First-principles data

At the HSE level, the vacancy-nitrogen pair (VAl–NO) in θ-Al$_{2}$O$_{3}$ (charge 0, spin 1, on the Al site with 4 O at a mean 1.77 Å and the O site with 3 Al at a mean 1.83 Å, about Cs symmetry, nucleus: O with 1 N at 1.27 Å and 2 Al at 1.94 to 1.95 Å, 1.27 Å from the atom with the most spin) shows a smallest-magnitude principal value of the ¹⁷O hyperfine tensor of 4.44 MHz, an intermediate-magnitude principal value of the ¹⁷O hyperfine tensor of -36.2 MHz, a ¹⁷O A-tensor eigenvalue of largest magnitude of -51.3 MHz and a core-polarisation term of the isotropic ¹⁷O HFCC of 24.8 MHz.
At the HSE level, the copper-lutetium pair (Cu$_{\mathrm{i}}$–Lu$_{\mathrm{Hf}}$) in m-HfO$_{2}$ (charge -1, spin 1/2, about C1 symmetry, nucleus: O with 4 Hf at 2.11 to 2.30 Å, 2.87 Å from the atom with the most spin) (remark: this charge is never the stable one) shows a smallest-magnitude principal value of the ¹⁷O hyperfine tensor of -8.07 MHz, an intermediate-magnitude principal value of the ¹⁷O hyperfine tensor of -8.26 MHz, a ¹⁷O A-tensor eigenvalue of largest magnitude of -31.3 MHz and a core-polarisation term of the isotropic ¹⁷O HFCC of 5.71 MHz.
At the HSE level, the vacancy-silicon pair (VY–SiY) in cubic Y$_{2}$O$_{3}$ [Ia$\bar{3}$] (charge -1, spin 1/2, on the Y site with 6 O at a mean 2.28 Å and the Y site with 6 O at a mean 2.28 Å, about C1 symmetry, nucleus: O with 2 Y at 2.19 to 2.21 Å, with the most spin) (remark: this charge is never the stable one) shows a smallest-magnitude principal value of the ¹⁷O hyperfine tensor of 89.9 MHz, an intermediate-magnitude principal value of the ¹⁷O hyperfine tensor of 93.0 MHz, a ¹⁷O A-tensor eigenvalue of largest magnitude of -295 MHz and a core-polarisation term of the isotropic ¹⁷O HFCC of 110 MHz.
According to HSE, Sn on Zr's site in monoclinic ZrO2 [P21/c] (charge -1, spin 1/2, about C1 symmetry, nucleus: O with 3 Zr at 2.11 to 2.23 Å and 1 Sn at 2.37 Å, 2.37 Å from the atom with the most spin) (remark: this charge is never the stable one) has a smallest-magnitude principal value of the ¹⁷O hyperfine tensor of -49.6 MHz, an intermediate-magnitude principal value of the ¹⁷O hyperfine tensor of -49.8 MHz, a ¹⁷O A-tensor eigenvalue of largest magnitude of -64.9 MHz and a core-polarisation term of the isotropic ¹⁷O HFCC of 3.11 MHz.
According to HSE, Ga on Mg's site next to Li on Mg's site in MgO [Fm-3m] (charge +1, spin 1/2, about Cs symmetry, nucleus: O with 5 Mg at 2.14 to 2.22 Å and 1 Li at 2.31 Å, with the most spin) (remark: HSE06, which gave the structure, may spread the hole too far) has a smallest-magnitude principal value of the ¹⁷O hyperfine tensor of 64.9 MHz, an intermediate-magnitude principal value of the ¹⁷O hyperfine tensor of 65.0 MHz, a ¹⁷O A-tensor eigenvalue of largest magnitude of -244 MHz and a core-polarisation term of the isotropic ¹⁷O HFCC of 86.7 MHz.
At the HSE level, P on Si's site next to Ti on Hf's site in HfSiO4 [I41/amd] (charge 0, spin 1/2, about C2v symmetry, nucleus: O with 1 P at 1.52 Å, 1 Hf at 2.16 Å and 1 Ti at 2.62 Å, 2.62 Å from the atom with the most spin, mean of 2 alike) shows a smallest-magnitude principal value of the ¹⁷O hyperfine tensor of -11.0 MHz, an intermediate-magnitude principal value of the ¹⁷O hyperfine tensor of -11.0 MHz, a ¹⁷O A-tensor eigenvalue of largest magnitude of -15.0 MHz and a core-polarisation term of the isotropic ¹⁷O HFCC of 0.45 MHz.
At the HSE level, the sulfur-indium pair (SO–InGa) in monoclinic Ga$_{2}$O$_{3}$ (charge +1, spin 1/2, on the O site with 3 Ga at a mean 1.91 Å and the Ga site with 6 O at a mean 2.00 Å, about C1 symmetry, nucleus: O with 3 Ga at 1.89 to 2.09 Å, 2.39 Å from the atom with the most spin) (remark: this charge is never the stable one) shows a smallest-magnitude principal value of the ¹⁷O hyperfine tensor of -41.1 MHz, an intermediate-magnitude principal value of the ¹⁷O hyperfine tensor of -42.3 MHz, a ¹⁷O A-tensor eigenvalue of largest magnitude of -217 MHz and a core-polarisation term of the isotropic ¹⁷O HFCC of 49.9 MHz.
According to HSE, the strontium-scandium pair (SrHf–ScHf) in ZrHfO$_{4}$ [Pc] (polar orthorhombic phase, Hf and Zr in alternate (001) planes, charge 0, spin 1/2, about C1 symmetry, nucleus: O with 1 O at 2.08 Å, 1 Hf at 2.10 Å, 1 Zr at 2.12 Å and 1 Sr at 2.32 Å, with the most spin) (remark: a lower, rearranged state exists) has a smallest-magnitude principal value of the ¹⁷O hyperfine tensor of 40.4 MHz, an intermediate-magnitude principal value of the ¹⁷O hyperfine tensor of 41.3 MHz, a ¹⁷O A-tensor eigenvalue of largest magnitude of -253 MHz and a core-polarisation term of the isotropic ¹⁷O HFCC of 84.3 MHz.
According to HSE, F on O's site next to Ge on La's site in hexagonal La2O3 [P-3m1] (charge +1, spin 1/2, on the O site with 6 La at a mean 2.73 Å, about Cs symmetry, nucleus: O with 1 Ge at 1.93 Å and 3 La at 2.50 to 2.58 Å, 1.93 Å from the atom with the most spin, mean of 2 alike) (remark: this charge is never the stable one) has a smallest-magnitude principal value of the ¹⁷O hyperfine tensor of -84.3 MHz, an intermediate-magnitude principal value of the ¹⁷O hyperfine tensor of -84.8 MHz, a ¹⁷O A-tensor eigenvalue of largest magnitude of -146 MHz and a core-polarisation term of the isotropic ¹⁷O HFCC of 16.0 MHz.
At the HSE level, the gallium-arsenic pair (GaSi–AsSi) in quartz (SiO$_{2}$) [P3$_{2}$21] (charge -1, spin 1/2, about C1 symmetry, nucleus: O with 1 Si at 1.62 Å and 1 As at 1.75 Å, 1.75 Å from the atom with the most spin) (remark: this charge is never the stable one) shows a smallest-magnitude principal value of the ¹⁷O hyperfine tensor of -31.8 MHz, an intermediate-magnitude principal value of the ¹⁷O hyperfine tensor of -32.2 MHz, a ¹⁷O A-tensor eigenvalue of largest magnitude of -53.2 MHz and a core-polarisation term of the isotropic ¹⁷O HFCC of 4.52 MHz.
According to HSE, iridium replacing titanium (IrTi) in rutile TiO$_{2}$ [P4$_{2}$/mnm] (charge +3, spin 1, about D2h symmetry, nucleus: O with 3 Ti at 1.94 to 1.98 Å, 3.54 Å from the atom with the most spin, mean of 4 alike) (remark: the ground state is unsure) has a smallest-magnitude principal value of the ¹⁷O hyperfine tensor of -0.26 MHz, an intermediate-magnitude principal value of the ¹⁷O hyperfine tensor of -1.42 MHz, a ¹⁷O A-tensor eigenvalue of largest magnitude of -2.69 MHz and a core-polarisation term of the isotropic ¹⁷O HFCC of 0.86 MHz.